Calculated properties

PBE0-D3(BJ)/SMD//B3LYP-D4 run on Ge–Se bond scission in GeH2(OH)-SeGeH3, a molecular model of GeSe, via acidic hydrolysis with H3O⁺ in water, associative pathway, 3 additional explicit waters, etchant concentration 1 mol/L (remark: this method missed its lab check; probably too high, as the hydronium must stay beside the bond) finished: Gibbs energy barrier at 25 °C (largest rise from the reactants or any minimum reached first) = 101.2 kJ/mol, log10 of the Eyring rate per bond in s⁻¹ (25 °C, 1 mol/L of etchant) = -4.9
LC-ωPBE-D3(BJ)/SMD//B3LYP-D4 run on Si-C bond breaking by HF in the water-solvated Si(OH)3-CH3 cluster model of a low-permittivity organosilicate, 2 further explicit waters, etchant at 1 mol/L, a second alternative to the lowest path found, dissociative path (remark: this method missed its lab check; rough, as a constrained structure stands in for a saddle) finished: Gibbs energy barrier at 25 °C (largest rise from the reactants or any minimum reached first) = 187.3 kJ/mol
LC-ωPBE-D3(BJ)/SMD//B3LYP-D4 run on H3PO4 attack on a Ge(OH)3-OGe(OH)3 cluster representing GeO2 with Ge–O bond rupture in aqueous medium, associative pathway, 6 additional explicit waters, etchant concentration 1 mol/L (remark: this method missed its lab check; B3LYP-D4 and ωB97M-V disagree, so the saddle may be misplaced) finished: Gibbs energy barrier at 25 °C (largest rise from the reactants or any minimum reached first) = 41.3 kJ/mol, log10 of the Eyring rate per bond in s⁻¹ (25 °C, 1 mol/L of etchant) = 5.6
ωB97M-V/C-PCM//B3LYP-D4 run on aqueous oxidation of the Si-H bond of Si(SiH3)(NH2)(OH)-H (a cluster model of silicon with nitrogen) by HO2⁻, microsolvated by 3 additional H2O, c(etchant) = 1 mol/L, oxidation in multiple steps (remark: this method missed its lab check; probably overstates the barrier, as another protonated group would leave first; B3LYP-D4 and ωB97M-V disagree, so the saddle may be misplaced; probably too high, as this functional overestimates saddles with a long O-O bond) finished: Gibbs energy barrier at 25 °C (largest rise from the reactants or any minimum reached first, even off the path) = 59.3 kJ/mol, log10 of the Eyring rate per bond in s⁻¹ (25 °C, 1 mol/L of etchant) = 2.4
DLPNO-CCSD(T)/CBS//B3LYP-D4 plus ωB97M-V/SMD solvation run on aqueous-phase scission of the Si-C linkage by HF2⁻ in the Si(OH)3-CH3 cluster representing an organosilicate low-κ dielectric, no added explicit water, 1 mol L⁻¹ etchant, associative reaction path (remark: this method missed its lab check; B3LYP-D4 and ωB97M-V disagree, so the saddle may be misplaced; with so few waters the barrier may be far off) finished: Gibbs energy barrier at 25 °C (largest rise from the reactants or any minimum reached first) = 143.7 kJ/mol, log10 of the Eyring rate per bond in s⁻¹ (25 °C, 1 mol/L of etchant) = -12.4
r2SCAN-D4/SMD//B3LYP-D4 run on aqueous cleavage of the Si-H bond of SiH2(NH2)-H (a cluster model of hydrogen-rich nitride or polysilazane) by HF, 3 additional explicit water molecules, 1 M etchant, associative pathway, not the lowest path found (remark: this method missed its lab check) finished: Gibbs energy barrier at 25 °C (largest rise from the reactants or any minimum reached first) = 83.9 kJ/mol
r2SCAN-D4/SMD//B3LYP-D4 run on aqueous W-O scission with F⁻ as the etching species (WO2(OH)-OWO2OH cluster for WO3), with 2 extra explicit water molecules and 1 M etchant, route where the new group first attaches to the metal (remark: this method missed its lab check; the metal has fewer neighbors than in many solids, so may react far more easily than its film; the metal may hold too few waters; ωB97M-V's barriers on metals are below measured ones; forms with a further bridge, which can be much lower, were left out) finished: Gibbs energy barrier at 25 °C (largest rise from the reactants or any minimum reached first) = 29.0 kJ/mol, log10 of the Eyring rate per bond in s⁻¹ (25 °C, 1 mol/L of etchant) = 7.7
ωB97M-V/C-PCM//B3LYP-D4 run on aqueous reaction in which HF breaks the Sn-O bond of the Sn(OH)3-OSn(OH)2CH3 cluster (a model for a tin-oxo metal oxide resist), with 3 extra explicit water molecules and 1 M etchant, route where the new group first attaches to the metal (remark: this method missed its lab check; the metal has fewer neighbors than in many solids, so may react far more easily than its film; the metal may hold too few waters; ωB97M-V's barriers on metals are below measured ones; forms with a further bridge, which can be much lower, were left out) finished: Gibbs energy barrier at 25 °C (largest rise from the reactants or any minimum reached first) = 37.0 kJ/mol, log10 of the Eyring rate per bond in s⁻¹ (25 °C, 1 mol/L of etchant) = 6.3
ωB97M-V/SMD//B3LYP-D4 run on neutral Si–O bond hydrolysis in Si(OSiH3)(OH)2–OSiH3 (SiO2 cluster model) in water, etchant at 1 mol/L, no additional explicit waters, associative path other than the lowest found (remark: this method missed its lab check) finished: Gibbs energy barrier at 25 °C (largest rise from the reactants or any minimum reached first) = 145.1 kJ/mol
ωB97M-V/SMD//B3LYP-D4 run on aqueous reaction of water with Si(OH)3-NH2 (a model cluster for silicon nitride) that breaks the Si–N bond with the help of H2PO4⁻, 3 additional explicit water molecules, 1 M etchant, associative pathway, not the lowest path found (remark: this method missed its lab check; ωB97M-V's Si-N barriers are far below those from measured etch rates) finished: Gibbs energy barrier at 25 °C (largest rise from the reactants or any minimum reached first) = 32.0 kJ/mol
ωB97M-V/C-PCM//B3LYP-D4 run on Si–N bond cleavage in SiH(OH)2-NHSiH3 (a silicon nitride cluster model) by OH⁻ with N(CH3)4⁺ in aqueous solution, 3 more waters included explicitly, 1 mol dm⁻³ etchant with its components already associated, proceeds associatively (remark: this method missed its lab check; ωB97M-V's Si-N barriers are far below those from measured etch rates) finished: Gibbs energy barrier at 25 °C (largest rise from the reactants or any minimum reached first) = 63.8 kJ/mol, log10 of the Eyring rate per bond in s⁻¹ (25 °C, 1 mol/L of preassociated etchant) = 1.6
r2SCAN-D4/SMD//B3LYP-D4 run on Si–N bond cleavage in Si(CH3)(NH2)2-NHSiH3 (a cluster model of SiCN) by H3PO4 together with H3O⁺ in aqueous solution, 3 more waters included explicitly, 1 mol dm⁻³ etchant with its components already associated, proceeds associatively (remark: this method missed its lab check; probably overstates the barrier, as another protonated group would leave first; ωB97M-V's Si-N barriers are far below those from measured etch rates) finished: Gibbs energy barrier at 25 °C (largest rise from the reactants or any minimum reached first) = 43.2 kJ/mol, log10 of the Eyring rate per bond in s⁻¹ (25 °C, 1 mol/L of preassociated etchant) = 5.2
r2SCAN-D4/SMD//B3LYP-D4 run on the aqueous cleavage of the Ge-Si bond of Ge(SiH3)2(OH)-SiH3 (a cluster model of SiGe) by HF with H3O⁺, 3 further explicit waters, etchant at 1 mol/L, its parts already together, direct path with no adduct (remark: this method missed its lab check; ωB97M-V's barriers for Ge and SiGe are far above those from measured etch rates) finished: Gibbs energy barrier at 25 °C (largest rise from the reactants or any minimum reached first) = 159.9 kJ/mol, log10 of the Eyring rate per bond in s⁻¹ (25 °C, 1 mol/L of preassociated etchant) = -15.2
LC-ωPBE-D3(BJ)/SMD//B3LYP-D4 run on the aqueous cleavage of the Si-O bond of Si(OSiH3)2(NH2)-OSiH3 (a cluster model of silicon oxynitride) by OH⁻, 3 further explicit waters, etchant at 1 mol/L, associative path (remark: this method missed its lab check; probably overstates the barrier, as another protonated group would leave first) finished: Gibbs energy barrier at 25 °C (largest rise from the reactants or any minimum reached first, even off the path) = 53.9 kJ/mol
LC-ωPBE-D3(BJ)/SMD//B3LYP-D4 run on the aqueous oxidation of the Si-Si bond of Si(SiH3)F2-SiH3 (a cluster model of silicon) by HO2⁻, 1 further explicit water, etchant at 1 mol/L, multistep oxidation (remark: this method missed its lab check; with so few waters the barrier may be far off) finished: Gibbs energy barrier at 25 °C (largest rise from the reactants or any minimum reached first) = 41.2 kJ/mol, log10 of the Eyring rate per bond in s⁻¹ (25 °C, 1 mol/L of etchant) = 5.6
DLPNO-CCSD(T)/CBS//B3LYP-D4 plus ωB97M-V/SMD solvation run on aqueous cleavage of the Si-C bond of SiF3-CH2OH (a cluster model of a low-k film, as made or after a plasma) by HF, associative pathway, 3 additional explicit waters, etchant concentration 1 mol/L (remark: this method missed its lab check) finished: Gibbs energy barrier at 25 °C (largest rise from the reactants or any minimum reached first) = 132.4 kJ/mol, log10 of the Eyring rate per bond in s⁻¹ (25 °C, 1 mol/L of etchant) = -10.4